First-principles data

BaSnF6 (Fm-3m), (001) surface, 9.1 Å film; TASK; ionization energy: 9.46 eV
Cd₅S₄Se (I4̄), (100) facet, 18.6 Å film; r²SCAN; ionization energy: 6.03 eV